DFT results

| crystal | space group | functional | result |
|---|---|---|---|
| ordered Cd0.75Hg0.25S0.75Se0.25 | P3m1 | Stillinger-Weber (force field) | frequency of the lowest Γ-point optical mode (negative values denote imaginary frequencies) 49.59 cm-1 |
| NbTa4Mo | P3m1 | HSE06 hybrid DFT | calculated VBM–CBM gap 0.0 eV |
| W4GaGeC2 | P-6m2 | DFT (PBEsol) | room-temperature resistivity 31 μΩ cm |
| Al5PAs2Sb2 | Imm2 | HSE06 hybrid DFT | calculated lowest direct bandgap 1.587 eV |